[DFT-r2SCAN] Pt5Ta, (110) surface slab, about 14 Å thick ({311} on the underlying cubic axes), with Rh for the outermost Pt: E_vac − E_F = 4.9 eV
[DFT-r2SCAN] In6Rh5(001) surface (Immm), 13.6 Å film: E_vac − E_F = 4.5 eV